{"compound": "rhombohedral TaNb6Ge", "space_group": "R-3m, no. 166", "method": "r²SCAN", "average Bader volume of Ta [Å3]": 18.7, "average Bader volume of Nb [Å3]": 17.1, "average Bader volume of Ge [Å3]": 19.5}
{"compound": "cubic Sc3SiC", "space_group": "Pm-3m, no. 221", "method": "r²SCAN", "R(450 nm) [%]": 41, "R(550 nm) [%]": 44, "R(633 nm) [%]": 45, "R(650 nm) [%]": 45}
{"compound": "monoclinic Sr2CuAu", "space_group": "P2_1/m, no. 11", "method": "r²SCAN", "visible light transmittance of a 10 nm film [%]": 40, "spectral width of the indefinite-permittivity range [eV]": 0.00, "⟨ε_2^inter⟩ (800–2500 nm)": 23}
{"compound": "orthorhombic Rb2Mn3Se4", "space_group": "Ibam, no. 72", "method": "r2SCAN+rVV10", "slope of E_g versus pressure [meV/GPa]": -56.3, "calculated bandgap volume deformation potential α_V [eV]": 1.57, "calculated logarithmic volume derivative of the minimum direct bandgap [eV]": 2.08, "d ln μ/d ln V of the magnetic moment μ": 0.17, "bulk modulus of elasticity [GPa]": 27.9}
{"compound": "LiTlCl4", "space_group": "P-42c", "method": "r2SCAN+rVV10", "ΔH_f [eV atom⁻¹]": -1.3}
{"compound": "orthorhombic Sc2Ir2Al", "space_group": "Immm, no. 71", "method": "r²SCAN", "shear modulus [GPa]": 50.2, "E-modulus [GPa]": 136, "Poisson's ratio ν": 0.35, "density [g cm⁻³]": 9.41, "bulk modulus of elasticity [GPa]": 151, "A_U": 1.6}
{"compound": "In2Ga4Sn3", "space_group": "C2/m", "method": "r²SCAN", "average Bader volume of In [Å3]": 25.2, "average Bader volume of Ga [Å3]": 20.2, "average Bader volume of Sn [Å3]": 27.4}
{"compound": "trigonal Pd3Pt4Au2", "space_group": "P3m1, no. 156", "method": "r²SCAN", "total spin magnetization with SOC [μB per formula unit]": 0.96}
{"compound": "V4Mo3Ru", "space_group": "Pmmm", "method": "r²SCAN", "shear modulus [GPa]": 101, "E-modulus [GPa]": 267, "Poisson's ratio ν": 0.32, "density [g cm⁻³]": 8.76, "bulk modulus of elasticity [GPa]": 247, "A_U": 0.54}
{"compound": "Hf9Mo4Co", "space_group": "P63/mmc", "method": "r²SCAN", "density of states at the Fermi energy [per eV per atom]": 0.87}
{"compound": "Sc6Sb2Te3Se", "space_group": "C2/m", "method": "r²SCAN", "imaginary part of the interband dielectric function at 0.5 eV": 47, "imaginary part of the interband dielectric function at 0.75 eV": 17, "imaginary part of the interband dielectric function at 1 eV": 12, "imaginary part of the interband dielectric function at 1.25 eV": 8.3, "imaginary part of the interband dielectric function at 1.5 eV": 8.3, "imaginary part of the interband dielectric function at 2 eV": 7.6}
{"compound": "BiCrF5", "space_group": "C2/c", "method": "r2SCAN+U", "average Bader volume of Bi [Å3]": 17.4, "average Bader volume of Cr [Å3]": 11.3, "average Bader volume of F [Å3]": 16.6}
{"compound": "monoclinic K3Tb2ScS6", "space_group": "C2/m, no. 12", "method": "r2SCAN+rVV10 shifted to the HSE06 gap", "remark": "4f levels left out", "direct optical absorption onset E_onset at 1 μm⁻¹ [eV]": 3.80, "calculated absorption edge offset above E_g [eV]": 0.76, "direct optical absorption onset E_onset at 10 μm⁻¹ [eV]": 3.89, "direct contribution to the absorption coefficient at 589 nm [per μm]": 0.00, "ideal PCE at 0.5 μm absorber thickness (direct transitions only) [%]": 0.3}
{"compound": "rhombohedral Ta2CrCo3", "space_group": "R-3m, no. 166", "method": "r²SCAN", "L* (CIELAB colour)": 82, "color coordinate a*": 0.00, "CIELAB b* (+ yellow, − blue)": 1, "chroma (C*_ab)": 1}
{"compound": "Ge2As2O7", "space_group": "P-1", "method": "r²SCAN", "average Bader volume of Ge [Å3]": 7.8, "average Bader volume of As [Å3]": 17.7, "average Bader volume of O [Å3]": 16.4}
{"compound": "Hf5TiIn4", "space_group": "P4/mmm", "method": "r²SCAN", "⟨ε_2^inter⟩ (800–2500 nm)": 29}
{"compound": "orthorhombic SnSb2Te4", "space_group": "Cmcm, no. 63", "method": "r2SCAN+rVV10", "density [g cm⁻³]": 6.29, "experiment": "SnSb2Te4 (trigonal, R-3m): density = 6.493 g/cm³ (calculated from lattice parameters)"}
{"compound": "Mg2VO3(PO4)", "space_group": "Cm", "method": "r²SCAN", "average net Bader charge per Mg atom [e]": 1.78, "average net Bader charge per V atom [e]": 2.34, "average net Bader charge per P atom [e]": 3.89, "average net Bader charge per O atom [e]": -1.40}
{"compound": "monoclinic MgAm2VO6", "space_group": "C2/m, no. 12", "method": "r2SCAN+U", "volume per atom [Å³/atom]": 12}
{"compound": "Ni5Zn2GeB2", "space_group": "P4/mbm", "method": "r²SCAN", "average Bader volume of Ni [Å3]": 10.8, "average Bader volume of Zn [Å3]": 10.8, "average Bader volume of Ge [Å3]": 13.7, "average Bader volume of B [Å3]": 7.5}
{"compound": "orthorhombic La3Zn8", "space_group": "Immm, no. 71", "method": "r²SCAN", "d ln μ/d ln V of the magnetic moment μ": -0.37, "bulk modulus of elasticity [GPa]": 64.7}
{"compound": "NiTiMoO6", "space_group": "P42nm", "method": "r2SCAN+U shifted to the HSE06 gap", "ordinary refractive index at 589 nm": 2.84, "n (E ∥ c, λ = 589 nm)": 2.86}
{"compound": "tetragonal Cd2SnS4", "space_group": "I-4, no. 82", "method": "r2SCAN+rVV10", "ΔH_f [eV atom⁻¹]": -0.6}
{"compound": "tetragonal AlRhNpO6", "space_group": "P4_2nm, no. 102", "method": "r2SCAN+U", "ΔH_f [eV atom⁻¹]": -2.5}
{"compound": "orthorhombic LiTlCe2S4", "space_group": "Cmcm, no. 63", "method": "r2SCAN+rVV10", "conduction-band effective mass along a [m₀]": 0.70, "effective mass of electrons along the crystallographic b axis [m₀]": 1.2, "electron effective mass along c [m₀]": 36}
{"compound": "monoclinic Ca2Mg3H10", "space_group": "C2/m, no. 12", "method": "r²SCAN", "energy offset between the first and second valence bands [eV]": 0.29}
{"compound": "Sc2Rh3Zn2", "space_group": "C2/m", "method": "r²SCAN", "worst-axis resistivity scaling figure of merit ρ_0 × λ [×10⁻¹⁶ Ω m²]": 19.6}
{"compound": "tetragonal Y5Au4Zn", "space_group": "P4/mmm, no. 123", "method": "r²SCAN", "Y-4d N(E_F) per eV per Y atom": 0.68, "Au-5d N(E_F) per eV per Au atom": 0.076, "Zn-3d N(E_F) per eV per Zn atom": 0.012}
{"compound": "tetragonal Rb2MgSnTe4", "space_group": "I-42m, no. 121", "method": "r2SCAN+rVV10", "rubidium electric field gradient (V_zz) [×10²¹ V/m²]": 4.54, "EFG asymmetry (Rb)": 0.08, "abs(C_Q) for Rb [MHz]": 14.7, "highest pure quadrupole resonance frequency of rubidium [MHz]": 7.33, "magnesium electric field gradient (V_zz) [×10²¹ V/m²]": -0.48, "EFG asymmetry (Mg)": 0.00}
{"compound": "monoclinic Hf2PtGe2", "space_group": "C2/m, no. 12", "method": "r²SCAN", "density of states at the Fermi level with spin-orbit coupling [per eV per atom]": 0.27}
{"compound": "triclinic C9H10N2O5", "space_group": "P-1, no. 2", "method": "r2SCAN+rVV10", "average Bader volume of C [Å3]": 8.1, "average Bader volume of H [Å3]": 4.3, "average Bader volume of O [Å3]": 16.6, "average Bader volume of N [Å3]": 15.1}
{"compound": "orthorhombic CaBiO2(NO3)", "space_group": "Imm2, no. 44", "method": "r2SCAN+rVV10", "effective mass of electrons along the crystallographic b axis [m₀]": 0.85, "electron effective mass along c [m₀]": 0.99, "conduction-band effective mass along a [m₀]": 1.9}